Calculated properties

Within r2SCAN, Tb₃Mn₂C₆ (terbium manganese carbide) (P6₃/m) is found to have a Tb c-axis RMS displacement at 298 K of 0.069 Å, an rms displacement of Tb perpendicular to c at 298 K of 0.069 Å, a Mn c-axis RMS displacement at 298 K of 0.068 Å, an rms displacement of Mn perpendicular to c at 298 K of 0.064 Å, a C c-axis RMS displacement at 298 K of 0.081 Å and an rms displacement of C perpendicular to c at 298 K of 0.075 Å.

Within r2SCAN+SOC, Ba₂Cu₂HfSe₅ (barium copper hafnium selenide) (C2/m) (remark: The undoped crystal's own electrons and holes change the coefficient by 10 μV/K or more up to 10¹⁸ per cm³ at 300 K, up to 10¹⁹ at 600 K and up to 10²⁰ at 900 K, and the second set's often at heavier doping and lower temperature too. Those values, of which some even have their sign reversed, hang on the gap, and on giving electrons and holes the same relaxation time. r2SCAN usually makes a gap too narrow. HSE06 gives these bands a gap of 0.67 eV) is found to have a ratio of electrical conductivity to relaxation time at 300 K without doping of 0.029 ×10¹⁸ per Ω m s, a ratio of electrical conductivity to relaxation time at 600 K without doping of 0.55 ×10¹⁸ per Ω m s and a ratio of electrical conductivity to relaxation time at 900 K without doping of 2.0 ×10¹⁸ per Ω m s.